formula; space group; system; theory; remark; result; experiment
Co5NiSn6; Cmmm, #65; -; DFT (r2SCAN); -; "density of states within about 0.4 eV of the Fermi energy 0.496 states/eV per atom; spin polarization P close to the Fermi level -25.77 %; maximum local spin moment 1.171 μ_B"; -
La2IrO5; I4/m, #87; -; DFT (r2SCAN); -; density of states within about 0.4 eV of the Fermi energy 0.603 states/eV per atom; -
FeSn2; Fddd, #70; -; DFT (LDA); -; "density of states within about 0.4 eV of the Fermi energy 0.742 states/eV per atom; spin polarization P close to the Fermi level -28.91 %; maximum local spin moment 2.104 μ_B"; FeSn2 (tetragonal, I4/mcm): ordered moment 1.6 μB (for Fe, neutron diffraction)
Zr2WTi2C5; R-3m, #166; 8 GPa; HSE12s; -; density of states within about 0.4 eV of the Fermi energy 0.167 states/eV per atom; -
Fe3Co3PdNi5; Pmm2, #25; -; DFT (LDA); -; "density of states within about 0.4 eV of the Fermi energy 0.993 states/eV per atom; spin polarization P close to the Fermi level -41.07 %; maximum local spin moment 2.724 μ_B"; -
Pu4LaCo3; I4/mcm; -; BEEF-vdW; doubtful; "density of states within about 0.4 eV of the Fermi energy 2.815 states/eV per atom; spin polarization P close to the Fermi level 75.50 %; maximum local spin moment 5.451 μ_B"; -
LaMn2Al5; I4/mmm, #139; same cell size and shape as HfMn2Al5; DFT-PBEsol; -; "density of states within about 0.4 eV of the Fermi energy 0.580 states/eV per atom; maximum local spin moment 1.962 μ_B"; -
VNiSb; P6_3/mmc, #194; -; DFT-PBEsol; -; "density of states within about 0.4 eV of the Fermi energy 0.980 states/eV per atom; spin polarization P close to the Fermi level 11.25 %; Hill shear modulus 59.64 GPa; aggregate Young's modulus Y (VRH) 159.7 GPa; highest Gamma-point phonon wavenumber of the calculated cell 269.0 cm-1; maximum local spin moment 0.923 μ_B"; -
HfVO4; I4_1md, #109; -; DFT-PBEsol; -; "density of states within about 0.4 eV of the Fermi energy 0.357 states/eV per atom; spin polarization P close to the Fermi level 93.79 %; maximum local spin moment 0.990 μ_B"; -
FeCoNi6; Cmcm, #63; -; DFT (r2SCAN); -; "density of states within about 0.4 eV of the Fermi energy 0.856 states/eV per atom; spin polarization P close to the Fermi level -69.04 %; maximum local spin moment 3.190 μ_B"; -
Bi5SiS5; C2/m, #12; -; DFT-PBEsol; -; density of states within about 0.4 eV of the Fermi energy 0.357 states/eV per atom; -
Ag3CuBr8; R-3m, #166; 2 GPa; DFT (LDA); -; density of states within about 0.4 eV of the Fermi energy 0.748 states/eV per atom; -
WSi2; Pnma; -0.8% biaxial strain in the (001) plane; mBEEF; -; density of states within about 0.4 eV of the Fermi energy 0.099 states/eV per atom; -
Ga4Al2N3AsP2; R3, #146; +1.6% (0001) biaxial strain; rMS-RPBEl; -; density of states within about 0.4 eV of the Fermi energy 0.071 states/eV per atom; -
WMoRu5Ir; P1; -; DFT-PBEsol; -; "density of states within about 0.4 eV of the Fermi energy 0.843 states/eV per atom; total energy with respect to the Amm2-ordered phase 0.565 meV atom⁻¹"; -
HfTiSn2Se2Te6; P1, #1; -; r²SCAN+D3(BJ)-ATM; -; density of states within about 0.4 eV of the Fermi energy 0.361 states/eV per atom; -
NbMo3SSe7; P3m1; +0.8% biaxial strain in the (0001) plane; hybrid DFT (HSE06); -; density of states within about 0.4 eV of the Fermi energy 0.178 states/eV per atom; -
Ag2CuNTe4; P-421m; -; r²SCAN+SOC; -; "density of states within about 0.4 eV of the Fermi energy 0.448 states/eV per atom; total energy with respect to the I-4-ordered phase 4.977 meV atom⁻¹"; -
VAu2; Cmcm, #63; -1.5% uniaxial deformation along [100]; BEEF-vdW; -; "density of states within about 0.4 eV of the Fermi energy 0.872 states/eV per atom; maximum local spin moment 1.945 μ_B"; -
VNiSi; Pnma, #62; +2.4% uniaxial deformation along [001]; AM05; -; density of states within about 0.4 eV of the Fermi energy 0.765 states/eV per atom; -
NbMoSi2C4; P3m1; -; DFT (r2SCAN); -; density of states within about 0.4 eV of the Fermi energy 0.389 states/eV per atom; -
Sc8Ge2N2Se3S; C2/m; -; DFT (r2SCAN); -; density of states within about 0.4 eV of the Fermi energy 0.316 states/eV per atom; -
Zn3GaFeO6; R3m, #160; same cell size and shape as Zn3InFeO6; DFT (LDA); -; "density of states within about 0.4 eV of the Fermi energy 0.250 states/eV per atom; spin polarization P close to the Fermi level -69.35 %; maximum local spin moment 2.333 μ_B"; -
LiNbIrAl; P4/nmm, #129; -; SCAN; -; density of states within about 0.4 eV of the Fermi energy 0.518 states/eV per atom; -